Computed values

We ran HSE06-D3(BJ)//r2SCAN+rVV10 on the etch step (*O)3Si(CH3) + HCl(g) → (*O)2SiCl(CH3) + *OH (HCl breaking the Si-O back bond) on a-SiO2 with 4.1 Si-CH3 groups/nm² (reacting Si initially has nearest neighbors O at 1.62, 1.64 and 1.67 Å and C at 1.85 Å and loses its bond to the one at 1.62 Å, 1.45 nm² cell) (remark: not checked against measurements; one patch of a glass that a learned potential made; one site of one small amorphous model) and found that its adsorption energy before reaction (negative if bound) is -0.33 eV and its reaction energy (from the separated reactants to the product, at the best site found) is -1.63 eV.
When a C atom (in C4F5; bonded to 2 C, and to Ti of the surface) of reacted octafluorocyclobutane (split into F (on Ti), C4F5 (on Ti) and 2 × F (on Si and Ti)) on clean C54-TiSi2(001) (adsorbate coverage of 0.64 per nm²) is calculated with RPBE ΔSCF on r2SCAN+rVV10 geometries (remark: not checked against measurements; the thin slab distorts; the surface is metastable, as it has a lower form; other products may be lower), the core-level C 1s binding-energy shift (relative to C bonded to 2 F and 2 C in gaseous C4F8, after adding the adsorbate-free surface's work function) is -9.74 eV.
When an In atom (bonded to 6 O; 3.58 Å from the defect) at interstitial H (charge -1; as H on metal; nearest metals In at 1.9 Å, In at 2.0 Å, Ga at 2.8 Å, In at 3.0 Å and In at 3.1 Å) in a-In–Ga–Zn–O with cation ratio In:Ga:Zn = 4:1:1 is calculated with r2SCAN meta-GGA (remark: such values missed their lab check, which had only other elements; a learned potential made the glass; usually not the lowest form at this charge), the quadrupole coupling C_Q of ¹¹⁵In is 79 MHz and the field-gradient asymmetry η is 0.71.
We ran LAK on 4H hexagonal Ag (cell and coordinates from the r²SCAN meta-GGA) and found that its product ρλ of resistivity and mean free path (constant mean free path, along a) is 8.48 ×10⁻¹⁶ Ω m², its product ρλ of resistivity and mean free path (constant mean free path, along c) is 8.80 ×10⁻¹⁶ Ω m² and its product ρλ of resistivity and mean free path (constant mean free path, from the conductivity's mean over directions) is 8.58 ×10⁻¹⁶ Ω m².
When the reaction N2H4* → 2 NH2* on Ru(0001) precovered with 1.3 PhEt per nm² (1.59 nm² cell, PhEt: ethylbenzene) is calculated with optB88-vdW//rev-vdW-DF2 (remark: the same calculation in rev-vdW-DF2 missed its lab check on clean surfaces' barriers; any barrier to entering the layer is left out), the energy of the transition state relative to the gas-phase reactant is -1.05 eV.
We ran r2SCAN-D4//ωB97X-D3(BJ) on gaseous WO(NMe2) (name: (dimethylamido)oxotungsten) (remark: not checked against measurements) and found that its vertical ionization energy is 7.55 eV and its vertical electron affinity is 0.83 eV.
We ran r2SCAN+rVV10 on an Al atom (bonded to 2 C and Cl, and to 2 Ru and Al of the surface) of intact adsorbed AlMe2Cl on bare, unpassivated (110) RuAl (adsorbate coverage of 1.00 per nm²) (remark: at best metastable, as a reacted form is lower) and found that its shortest bond length Al-C is 1.96 Å, its longest bond length Al-C is 2.10 Å, its bond length Al-Cl is 2.24 Å, its shortest bond length Al-Ru (to the surface) is 2.51 Å, its longest bond length Al-Ru (to the surface) is 2.69 Å and its bond length Al-Al (to the surface) is 2.70 Å.
We ran PBEsol on HSE06 geometries on interstitial H (charge -1; 3.1 Å into the Si from the interface; nearest its centre are H at 0.0 Å, Si at 1.6 Å and Si at 2.2 Å) in a stack of Si(001)–SiO2 interface model 2 (remark: atoms' shifts narrowly missed their lab check; one small model of the interface) and found that its initial-state Si 2p binding-energy shift caused by the defect (one atom 1.6 Å from the defect's centre) is -0.84 eV, its initial-state Si 2p binding-energy shift caused by the defect (one atom 2.2 Å from the defect's centre) is -0.36 eV, its initial-state Si 2p binding-energy shift caused by the defect (one atom 2.6 Å from the defect's centre, the lower in value of 2 sorts there) is -0.55 eV, its initial-state Si 2p binding-energy shift caused by the defect (one atom 2.6 Å from the defect's centre, the higher in value of 2 sorts there) is -0.49 eV, its initial-state Si 2p binding-energy shift caused by the defect (one atom 2.7 Å from the defect's centre, the lower in value of 2 sorts there) is -0.73 eV and its initial-state Si 2p binding-energy shift caused by the defect (one atom 2.7 Å from the defect's centre, the higher in value of 2 sorts there) is -0.40 eV.
When Al on Hf's site in HfZrO4 (Pc) (an ordered alloy, in its lowest form at each charge) is calculated with HSE06 hybrid DFT (remark: not checked against measurements), the relaxation volume (charge -1, Fermi level at the valence band top) is -2.2 Å³, the relaxation volume (charge -1, Fermi level at the conduction band bottom) is -4.0 Å³, the slope of the formation energy with tensile biaxial strain in the (001) plane (charge -1, Fermi level at the valence band top) is 44 meV/% and the slope of the formation energy with tensile strain under uniaxial stress along [100] (charge -1, Fermi level at the valence band top) is -1 meV/%.
We ran rev-vdW-DF2 on solid Hf(C12H14NO)2(NMe2)2 (C12H14NO has SMILES CC([O-])=CC(C)=Nc1ccc(C)cc1) (molecular crystal, space group P21/c, Z = 4 in the primitive cell) and found that its density is 1.580 g/cm³ and its lattice constant along the unique axis is 8.916 Å.
We ran r2SCAN+rVV10 on polar orthorhombic (Pca21) ZrO2 with Y on 6.25% of the cation sites and Ta on 6.25% of the cation sites ((001) film at +2% biaxial strain, one quasi-random Zr28Y2Ta2O64 cell, single domain, axis 1 the long one and 3 along the polarization as counted from fluorite) (remark: not checked against measurements) and found that its piezoelectric constant e33 is -2.40 C/m², its piezoelectric constant e31 is -3.33 C/m², its piezoelectric constant e32 is -2.32 C/m², its piezoelectric constant e15 is -0.59 C/m² and its piezoelectric constant e24 is 0.56 C/m².
We ran transition-state theory on ωB97M-V//r2SCAN+rVV10 on bis(ethylcyclopentadienyl)ruthenium adsorbed on a full inhibitor layer of butanal (bound by butanal + H* → C4H9O*; 3.0 per nm²) on hydroxylated monoclinic ZrO2(-111), with 4.5 bridging OH per nm² (1.33 nm² cell, gas at 10 Pa) (remark: not checked against measurements; with estimated vibrations) and found that its log10 of the equilibrium fractional coverage by the intact molecule, ignoring reactions (250 °C) is -6.9.
We ran rev-vdW-DF2//r2SCAN+rVV10 on the reaction O-H* + SiMe3(NHSiMe3) → O-SiMe3* + SiMe3(NH2) (SiMe3(NHSiMe3) = hexamethyldisilazane) on non-crystalline HfO2 with 6.7 surface OH groups per square nanometer (slab cell with a surface area of 1.19 nm²) (remark: not checked against measurements; one patch of a glass that a learned potential made) and found that its reaction energy (from the separated reactants to the adsorbed products) is -1.34 eV, its reaction energy (from the separated reactants to the separated products) is -0.55 eV and its desorption energy of the gaseous product is 0.79 eV.
When one impact of a neutral 5 eV H atom on p(2×2) asymmetric-dimer model of clean Si(100) (incident along the normal, on a line that passes 1.79 Å from Si at the top and 0.84 Å from Si 1.4 Å below the top, slab at 0 K, at the moment of the greatest force on the projectile) is calculated with r2SCAN meta-GGA (remark: not checked against measurements; one trajectory, not a mean), the potential energy (relative to the slab at rest and the projectile far away) is 4.51 eV.
We ran binary-encounter-Bethe (BEB) theory on Hartree-Fock orbitals with an ωB97M-V threshold on gaseous BiCl (name: bismuth monochloride) (remark: not checked against measurements) and found that its electron-impact ionization rate coefficient (Maxwellian electrons, kT = 2 eV) is 7.2e-16 m³/s, its electron-impact ionization rate coefficient (Maxwellian electrons, kT = 3 eV) is 4.2e-15 m³/s, its electron-impact ionization rate coefficient (Maxwellian electrons, kT = 5 eV) is 2e-14 m³/s and its electron-impact ionization rate coefficient (Maxwellian electrons, kT = 10 eV) is 8e-14 m³/s.
When an isolated pair of neutral N and Hf atoms (lowest electronic state found, head-on collision, by centre-of-mass energy) is calculated with scalar-relativistic CCSD(T) (remark: not checked against measurements), the distance of closest approach (at 300 eV) is 0.655 Å, the distance of closest approach (at 1000 eV) is 0.4552 Å and the distance of closest approach (at 3000 eV) is 0.3066 Å.